Calculated properties

* decomposition of surface-bound CH2NH2 to surface-bound CH2NH and hydrogen adatom on Ru(0001): RPBE//rev-vdW-DF2 (remark: not checked against measurements) ΔE_rxn (species adsorbed separately) -0.17 eV
* NH3* → NH2* + H* on Mo(110) already carrying 1.7 × 10¹⁴ (CH3)3CN/cm², 1.75 nm² cell: r2SCAN+rVV10//rev-vdW-DF2 (remark: not checked against measurements) ΔE_rxn (species adsorbed separately) -1.09 eV
* clean (110) facet of W, reaction Hf(MeCp)2Me(OMe) → C14H19HfO* + H* (by C-H scission; Hf(MeCp)2Me(OMe) = methoxo(methyl)bis(methylcyclopentadienyl)hafnium) at a full inhibitor layer of pyridine (bound by pyridine → C5H4N* + ½ H2; 4.7 per nm²), 1.48 nm² cell: rev-vdW-DF2//r2SCAN+rVV10 (remark: not checked against measurements; a product has no bond to the surface, and might desorb; the inhibitors move aside, over an unknown barrier) ΔE_r for forming the adsorbed products from the non-interacting reactants 0.51 eV
* hexagonal MoSi2(10-11) surface reaction MoO(OH)(ad) + H(ad) → MoO(ad) + H2O(ad) (Si termination): r2SCAN+rVV10//rev-vdW-DF2 (remark: this method puts whole depositions too far uphill) ΔE_rxn (species adsorbed separately) 1.61 eV
* Ta(CH3C(CH2)(CH3)N)* → Ta* + CH3C(CH2)(CH3)N* on the Al-terminated Al3Ta(110) surface: r2SCAN+rVV10//rev-vdW-DF2 (remark: this method puts whole depositions too far uphill) ΔE_rxn (species adsorbed separately) 1.18 eV
* elementary step MoO(NH2)Cl3* → MoO(HCl)(NH)Cl2* on β-Mo2N(001) with Mo/N termination: optB88-vdW//rev-vdW-DF2 (remark: this method puts whole depositions too far uphill) ΔE_rxn (species adsorbed separately) 1.40 eV
* CH2CH* -> CH2C* + H* on γ-TiAl(110) with Al termination: rev-vdW-DF2 (remark: not checked against measurements) ΔE_rxn (species adsorbed separately) -0.44 eV
* splitting of adsorbed SiCl2I into adsorbed SiClI and one chlorine adatom on the silicon-terminated (210) face of HfSi (axis lengths b < c < a): rev-vdW-DF2 (remark: not checked against measurements) ΔE_rxn (species adsorbed separately) -0.38 eV
* Co native oxide surface model: wurtzite CoO(0001), 5.7 OH/nm², all bridging, reaction [C6H6N]* + HfCl4 → Cl* + [C6H6N]HfCl3* at a full inhibitor layer of aniline (bound by aniline + OH* → C6H6N* + H2O; 3.6 per nm²), less one molecule per cell,, 1.40 nm² cell: optB88-vdW//r2SCAN+rVV10 (remark: not checked against measurements; this method nearly closes the oxide's gap) ΔE_r for forming the adsorbed products from the non-interacting reactants -2.04 eV, reaction energy between isolated reactants and isolated products 0.02 eV
* OH-terminated amorphous HfO2 (6.7 OH nm⁻²), reaction [C6H5N]H* + HfCp(NMe2)3 → [C6H5N]Hf(C5H5)(NMe2)2* + HNMe2 (HfCp(NMe2)3 = (cyclopentadienyl)tris(dimethylamido)hafnium) at a full inhibitor layer of aniline (bound by aniline + OH* → C6H6N* + H2O; 4.2 per nm²), less one molecule per cell,, 1.19 nm² cell: HSE06-D3(BJ)//r2SCAN+rVV10 (remark: not checked against measurements; one patch of a glass that a learned potential made; the separated products may be too high) reaction energy between isolated reactants and isolated products 0.00 eV
* Si0.5Ge0.5(100), with OH on each dimer's Si and H on its Ge, on alternate sides of the row, reaction aniline → NHPh* + H* (by N-H scission, opening one of the surface's Si-Ge bonds), 1.22 nm² cell: optB88-vdW//r2SCAN+rVV10 (remark: not checked against measurements; one random arrangement of the alloy) ΔE, separated reactants → adsorbed products, annealed surface -0.89 eV
* OH-terminated amorphous Al2O3 (7.2 OH nm⁻²), reaction O-H* + Hf(NMe2)4 → O-Hf(NMe2)3* + HNMe2 (Hf(NMe2)4 = tetrakis(dimethylamido)hafnium) at a full inhibitor layer of ethanol (bound by EtOH + OH* → C2H5O* + H2O; 5.4 per nm²), 1.11 nm² cell: rev-vdW-DF2//r2SCAN+rVV10 (remark: not checked against measurements; a surface atom is drawn up, over an unknown barrier; one patch of a glass that a learned potential made; the slab has a lower form) ΔE_r for forming the adsorbed products from the non-interacting reactants -0.03 eV, reaction energy between isolated reactants and isolated products 0.16 eV
* surface reaction cyclo[CCH2CH2CCHCH2CH2CH](ads) → cyclo[CCCH2CH2CCHCH2CH2](ads) + H(ads) on Ir(211): rev-vdW-DF2 (remark: not checked against measurements) ΔE_rxn (species adsorbed separately) -0.88 eV
* amorphous Si3N4 with 4.3 NH2 and 4.3 NH per 100 Å² of surface, reaction NH2* + phenol → OPh* + NH3, 1.16 nm² cell: HSE06-D3(BJ)//r2SCAN+rVV10 (remark: not checked against measurements; its edge-sharing tetrahedra may be unusually reactive; one patch of a glass that a learned potential made; the slab has a lower form) ΔE_r for forming the adsorbed products from the non-interacting reactants -1.30 eV, reaction energy between isolated reactants and isolated products -0.76 eV, reaction energy for desorption of the gaseous product 0.54 eV
* stepped 4H-SiC(0001) surface with bilayer steps, H-terminated except at the reaction site, reaction CH3* + H* → CH2* + H2(g) (elimination from an adsorbed fragment; the group's H leaves with the other site's H, and its C atom bonds to that site) at an atom of a step's edge and a top atom bonded to it (C-CH3 and Si-H), 2.62 nm² cell: ωB97M-V//r2SCAN+rVV10 (remark: not checked against measurements) overall reaction energy, products separated 2.44 eV, reaction energy, final state = products on the surface before desorption 2.39 eV, energy cost of desorbing the gaseous product from the surface 0.06 eV
* Si(111), with one H on each top Si atom, etch step (*Si)SiH2F → *SiH + SiHF(g) (SiHF leaving), 1.15 nm² cell: ωB97M-V//r2SCAN+rVV10 (remark: r2SCAN+rVV10 missed its lab check on desorption) ΔE_rxn including desorption of the products 2.22 eV
* pristine TiN(100), reaction WOCl4 → WOCl3* + Cl*, 1.16 nm² cell: r2SCAN+rVV10 (remark: not checked against measurements) ΔE_r for forming the adsorbed products from the non-interacting reactants -5.16 eV
* (111)-oriented germanium in which every top surface atom carries one H atom, etch step F2(g) → F (on the site's neighbour Ge and a further Ge) + F (on the site's own Ge), with the surface's Ge-Ge parted (the first reaction of F2 near the Ge-Ge back bond of (*Ge)3GeF), 1.25 nm² cell: RPBE//r2SCAN+rVV10 (remark: not checked against measurements) energy of reaction (infinitely separated reactants to product) -3.81 eV
* surface reaction SiBr2CH3* → CH3* + SiBr2* on the Si termination of TiSi(210) indexed with b < c < a: r2SCAN+rVV10//rev-vdW-DF2 (remark: not checked against measurements) ΔE_rxn (species adsorbed separately) 0.74 eV
* bond-breaking step that turns adsorbed AlH3Cl into adsorbed AlH3 plus chlorine adatom on Al/Ir-terminated IrAl(110): rev-vdW-DF2 (remark: this method puts whole depositions too far uphill; a bond is so stretched that an adsorbate may be little more than its pieces) ΔE_rxn (species adsorbed separately) 0.42 eV
* elementary step CH3N(CH2)CCHN(CH2)CH2* → CH3N(CH)CCHN(CH2)CH2* + H* on the Ni-terminated (100) surface of δ-Ni2Si (axes b < a < c): RPBE//rev-vdW-DF2 (remark: not checked against measurements) ΔE_rxn (species adsorbed separately) 0.13 eV
* Cl-covered Au(111) (0.9 Cl atoms per nm² on the terrace), etch step *AuCl + *Cl → AuCl2(g) (the Au is an adatom, and takes Cl from the terrace), 1.16 nm² cell: r2SCAN+rVV10 (remark: not checked against measurements) ΔE_r for forming the adsorbed products, before they desorb -0.42 eV
* bare Cu(111), reaction nPrCOOH → C4H7O2* + H* (by C-H scission; nPrCOOH = butanoic acid), 0.88 nm² cell: rev-vdW-DF2//r2SCAN+rVV10 (remark: not checked against measurements) ΔE, separated reactants → adsorbed products, annealed surface 0.16 eV
* OH-terminated amorphous SiO2 (4.1 OH nm⁻²), reaction [C4H9O3P]H* + Hf(NEtMe)4 → [C4H9O3P]Hf(NEtMe)3* + HNEtMe (Hf(NEtMe)4 = tetrakis(ethylmethylamido)hafnium) at a full inhibitor layer of butylphosphonic acid (bound by BuPO3H2 + OH* → PC4H10O3* + H2O; 3.4 per nm²), less one molecule per cell,, 1.45 nm² cell: optB88-vdW//r2SCAN+rVV10 (remark: not checked against measurements; a chelated product may be lower; one patch of a glass that a learned potential made; the slab has a lower form) ΔE_r for forming the adsorbed products from the non-interacting reactants -3.15 eV, reaction energy between isolated reactants and isolated products -2.42 eV